First-principles data

r²SCAN+rVV10 gives SnReS4 (P-6m2) an electronic DOS in a window of about ±0.4 eV centered on the Fermi energy of 0.310 states/eV per atom.

HSE06@PBE gives a nanosheet of InAgI$_{4}$ (P2/m, #10) (thickness of 3 layers) a CBM depth below vacuum of 4.88 eV.

r²SCAN+D4 predicts that a (110) slab of CdAg$_{2}$Li (Fm-3m, #225) (film 9.1 angstroms in thickness) (remark: doubtful: it includes the strain energy of another functional's geometry) has a surface energy per unit area of 0.94 J m⁻².

PBE0@PBE gives WZ AlAs a calculated minimum direct energy gap of 3.142 eV. When AlAs (zincblende, F-43m) is measured, the smallest direct gap is 3.14 eV (300 K, transmission).

r2SCAN gives a (010) slab of Mn$_{2}$WB$_{4}$ (Immm, #71) (film 6.2 angstroms in thickness) an electronic DOS in a window of about ±0.2 eV centered on the Fermi energy of 0.312 states/eV per atom, a spin polarisation of the electronic states near the Fermi level of 26.00 % and a maximum local spin moment of 3.176 μ_B.

PBE predicts that Re$_{2}$YGeC (Cmcm, #63) has a ρ$_{calc}$ of 11.16 g cm⁻³, a nearest-neighbor distance averaged over all atoms of 2.219 Å, a unit-cell parameter a of 4.008 Å, a lattice parameter b of 10.90 Å, a c-axis length of 7.441 Å and an avg. distance from Ge to its 6 NNs of 2.536 Å.

PBE0 predicts that a neutral Zn vacancy in ZnCr2O4 (Fd-3m) (28-atom cell) (remark: not the ground state) has a calculated widest DOS gap near the Fermi level E$_{F}$ of 2.961 eV, a net spin magnetization integrated over the cell of 22 μ_B and a maximum local spin moment of 2.799 μ_B.

PBE gives a (11-20) slab of RuZrN$_{2}$ (R-3m, #166) (film 8.3 angstroms in thickness) a work function φ of 3.95 eV.

r2SCAN predicts that LuN (I4/mmm, #139) (ε$_{biaxial}$ = -0.8%, strain plane (001)) has an electronic DOS in a window of about ±0.4 eV centered on the Fermi energy of 0.026 states/eV per atom.

PBEsol predicts that Zn substituting for Ga in GaAlO3 (R3c) (1 in 8) has a maximum local spin moment of 0.108 μ_B.

PBEsol gives a (001) slab of Ti$_{4}$ZrN$_{5}$ (I4/m, #87) (film 6.5 angstroms in thickness) (remark: doubtful: it includes the strain energy of another functional's geometry) a surface energy per unit area of 1.49 J m⁻².

LDA gives Ta$_{6}$GeSi (Pm-3, #200) a calculated energy band gap of 0.00 eV.

PBE+D3(BJ) predicts that Nb$_\text{Sn}$ (next to 6 S) in Sn$_{3}$S$_{4}$Se$_{2}$ (P-3m1, #164) (on 1 of 12 sublattice sites) has a substitution energy E$_{sub}$ of -1.01 eV.

PBE predicts that ZnCdO$_{2}$ (Cm, #8) has a shortest interatomic distance of 1.985 Å.

PBE gives calcite-type FeBO$_{3}$ (R-3c, #167) a maximum local spin moment of 4.092 μ_B. In the lab, it shows an ordered moment of 4.7 μB (for Fe, 77 K).

r2SCAN gives a neutral C vacancy in CSi5 (P-6m2) (36-atom cell) a largest host-atom relaxation distance of 1.582 Å.

r2SCAN gives V$_\text{Ba}^{0}$ (14-fold site) in BiGaSr$_{3}$Ba$_{3}$O$_{2}$ (P-4m2, #115) (supercell size: 30 atoms, reference: pure elements) (remark: doubtful: it includes the strain energy of another functional's geometry) a formation energy E$_{f}$ of 0.70 eV.

PET-MAD-S 1.6 (machine-learned potential) gives a (010) slab of RuTeSe (Pmn2$_{1}$, #31) (film 12.3 angstroms in thickness) a surface energy per unit area of 0.97 J m⁻².

WC gives a (010) slab of AlGaInP$_{3}$ (Cm, #8) (film 8.0 angstroms in thickness) an ionization potential (IP) of 5.34 eV.

SevenNet-0 (machine-learned potential) predicts that Ag$_{4}$GeCS$_{6}$ (Cm, #8) has a Hill shear modulus of 3.64 GPa, a Hill Young's modulus E$_{H}$ of 9.84 GPa, a largest normal-mode wavenumber at the simulation cell's Brillouin-zone center of 826.3 cm^-1, a VRH Poisson's ratio of 0.351, a longitudinal wave velocity of the polycrystalline aggregate of 1.976 km s⁻¹ and a polycrystalline shear wave velocity of 0.947 km s⁻¹.

PBEsol gives Sb$_\text{Sn}$ (next to 3 Ge and 1 Si) in Sn$_{2}$Ge$_{5}$Si (P3m1, #156) (on 1 of 8 sublattice sites) a substitution energy E$_{sub}$ of 0.42 eV.

r²SCAN+rVV10 predicts that NbZrHfTe$_{6}$ (Cm, #8) has an electronic DOS in a window of about ±0.2 eV centered on the Fermi energy of 0.471 states/eV per atom.

r2SCAN gives I substituting for Te in Cd5S3SeTe (R3m) (1 in 4) (remark: doubtful: it includes the strain energy of another functional's geometry) a substitution energy E$_{sub}$ of 0.52 eV.

r²SCAN+D3(BJ) gives a nanosheet of WSSe (P3m1, #156) (layer number N = 1) a nearest-neighbor distance averaged over all atoms of 2.451 Å, an out-of-plane distance between the outermost atoms of 3.228 Å and a unit-cell parameter a of 3.236 Å.